Formula, System, Functional, Remark, Result
CH2CHCH on Al/Cu-terminated θ-CuAl2(101), -, rev-vdW-DF2, this method missed its lab check, formation energy relative to CH4(g) and H2(g) 3.14 eV
"F_i defect in amorphous In-Ga-Zn oxide, cation ratio In:Ga:Zn = 5:1:3", "at a site where it rests at charge -1 as a fluoride ion, with F bonded to Ga at 2.10 Å, In at 2.33 Å, Zn at 2.35 Å, In at 2.48 Å, Fermi level at the conduction band minimum, against ½F2", HISS, a learned potential made the glass; not checked against measurements; one site in one model, "defect formation energy, q = -1 -3.69 eV"
CH2C(CH2)NC adsorbed on Ni-terminated δ-Ni2Si(100) (axes b < a < c) precovered with 8.6 SiCl per nm², 1.05 nm² cell, optB88-vdW//rev-vdW-DF2, the same calculation in rev-vdW-DF2 missed its lab check on clean surfaces; the layer has a lower arrangement that the search missed, "formation energy referenced to gas-phase CH4, NH3 and H2 7.98 eV"
atomic H adsorbed on Ru/Si-terminated CsCl-type RuSi(110) precovered with 14.4 H per nm², simulation cell of 0.97 nm² in the surface plane, optB88-vdW//rev-vdW-DF2, the same calculation in rev-vdW-DF2 missed its lab check on clean surfaces, H2(g)-referenced formation energy 0.04 eV; weakening of adsorption relative to the clean surface (positive if weaker) 0.23 eV
As vacancy near where Al2O3 meets the cation-terminated (001) face of In0.5Ga0.5As, "2.0 Å into the In0.5Ga0.5As from interface 1, the upper cation-terminated (001) face of In0.5Ga0.5As against Al2O3, at a site bonded to 2 Ga + 2 In, Fermi level at the VBM of In0.5Ga0.5As, against grey As", hybrid DFT (HSE06), one site in one model; not checked against measurements, formation energy (q = +3) 1.75 eV; formation energy (q = +2) 1.97 eV
O(ads) on Mo(110) predosed with I to 5.3 atoms per nm², simulation cell of 1.12 nm² in the surface plane, optB88-vdW//rev-vdW-DF2, the same calculation in rev-vdW-DF2 missed its lab check on clean surfaces, formation energy relative to H2O(g) and H2(g) -1.56 eV; weakening of adsorption relative to the clean surface (positive if weaker) 0.35 eV
interstitial hydrogen near the interface between Si2N2O and Si(001), "in a-Si2N2O, 0.8 Å from interface 1, bonded to 1 Si when q = +1 and to 1 Si when q = -1, E_F − E_VBM(Si) = 0, H2 molecular reference", hybrid DFT (HSE06), one site in one model; includes a wider rearrangement of the stack; not checked against measurements, formation energy (q = +1) -0.27 eV; formation energy (q = 0) 0.39 eV
near-interface oxygen vacancy in a-ZrO2/a-SiO2, "4.7 Å into the amorphous ZrO2 from interface 2, site bonded to 2 Zr, E_F at the VBM of amorphous ZrO2, vs. O2 molecules", HISS, one site in one model; includes a wider rearrangement of the stack; not converged with the cell's size; an unsure charge correction; a lower structure may be missing; not checked against measurements, formation energy (q = +2) -3.26 eV